DFT results

When the (110) surface of Ti4Co5Ag (P4/mmm) (6.3 Å film) is calculated with BEEF-vdW, the vacuum work function is 4.5 eV.
When a (110) film of Ta2S3 (about 11 Å thick, with Mo for the outermost Ta) is calculated with DFT-PBEsol, the vacuum work function is 3.7 eV.
We ran DFT (LDA) on the (10-10) surface of NiAs-type NbS (P6_3/mmc) (14.1 Å film) and found that its vacuum work function is 4.5 eV.
We ran vdW-DF3-opt2 on antimony at the niobium position in a sheet of HfNb2Se6 (1 in 6) and found that its vacuum work function is 5.4 eV.
When the (001) surface of IrInO4 (P2_1/c) (13.1 Å film) is calculated with TASK, the vacuum work function is 5.5 eV.
When the (11-20) surface of Ni2In2Bi (P3m1) (4.4 Å film) is calculated with hybrid DFT (HSE06), the vacuum work function is 4.2 eV.
When the (110) surface of NbAu4 (I4/m) (13.5 Å film) is calculated with DFT (r2SCAN), the vacuum work function is 5.1 eV.
We ran rMS-RPBEl on the (001) surface of ZrTa5Ru6 (P2/m) (20.4 Å film) and found that its vacuum work function is 4.5 eV.
When the (100) surface of BaMg2Si2 (I4/mmm) (6.9 Å film) is calculated with DFT-PBEsol, the vacuum work function is 3.5 eV.
We ran N12 on a (11-20) film of Hf4InC2Sb (about 8 Å thick (on the ordered crystal's own axes)) and found that its vacuum work function is 3.4 eV.
We ran HISS on the (100) surface of Hf2Ni2Sn (P4_2/mnm) (10.5 Å film) and found that its vacuum work function is 3.8 eV.
We ran DFT (r2SCAN) on the (11-20) surface of PtPd (P-6m2) (9.5 Å film) and found that its vacuum work function is 5.1 eV.
We ran r2SCAN+rVV10 on the (101) surface of VWGe4 (P4/mmm) (9.1 Å film) and found that its vacuum work function is 5.0 eV.
We ran DFT-PBEsol on the (001) surface of Pt2Cu5 (C2/c) (6.8 Å film) and found that its vacuum work function is 4.8 eV.
We ran DFT (r2SCAN) on the (110) surface of Sc2FeAg (P4/mmm) (4.4 Å film) (remark: doubtful) and found that its vacuum work function is 3.0 eV.
When the (110) surface of Co2Pt2NiAl (P4mm) (3.8 Å film) is calculated with hybrid DFT (HSE06), the vacuum work function is 4.8 eV.
We ran rVV10 on a sheet of UNI (P4/nmm) (2 layers) (remark: doubtful) and found that its vacuum work function is 4.5 eV.
When the (110) surface of Sr4ZnIn3 (P4/mmm) (8.3 Å film) is calculated with DFT (LDA), the vacuum work function is 2.5 eV.
We ran rVV10 on a sheet of CoTeI (Pmmn) (3 layers) and found that its vacuum work function is 5.3 eV.
We ran hybrid DFT (HSE06) on Cl substituting for S in a sheet of Mo2SSe2Te (1 in 6) (remark: doubtful) and found that its vacuum work function is 4.3 eV.
We ran DFT (LDA) on the (110) surface of Nb3Cr (Fm-3m) (4.5 Å film) and found that its vacuum work function is 4.6 eV.
We ran r2SCAN+SOC on the (010) surface of CoAsS (Pmn2_1) (9.1 Å film) and found that its vacuum work function is 4.6 eV.
We ran optB88-vdW on the (010) surface of VHf2NbC4 (C2/m) (6.3 Å film) and found that its vacuum work function is 3.9 eV.
We ran HISS on the (001) surface of YCo2In (Pmma) (21.2 Å film) (remark: doubtful) and found that its vacuum work function is 4.3 eV.
When the (110) surface of ScTa4Fe5 (P4/mmm) (4.3 Å film) is calculated with DFT-PBEsol, the vacuum work function is 4.3 eV.
When the (100) surface of CaMnRuSi2 (I-4m2) (7.9 Å film) is calculated with HISS, the vacuum work function is 3.9 eV.
We ran TM on the (001) surface of Y2InN (Cmcm) (4.8 Å film) and found that its vacuum work function is 3.0 eV.
We ran DFT (r2SCAN) on the (10-11) surface of Ca4Ag2Ga (R-3m) (8.8 Å film) and found that its vacuum work function is 2.7 eV.
When the (11-20) surface of TaCu2 (P6/mmm) (4.2 Å film) is calculated with DFT-PBEsol, the vacuum work function is 4.8 eV.
We ran hybrid DFT (HSE06) on a (100) film of BaPt2Zn4 (about 8 Å thick (on the ordered crystal's own axes), with Ga for the outermost Zn) and found that its vacuum work function is 3.8 eV.
When the (100) surface of SrRhSn (P4/nmm) (13.4 Å film) is calculated with hybrid DFT (HSE06), the vacuum work function is 3.1 eV.
We ran DFT-PBEsol on the (11-20) surface of Ti2RhNiSb2 (R3m) (8.4 Å film) and found that its vacuum work function is 4.3 eV.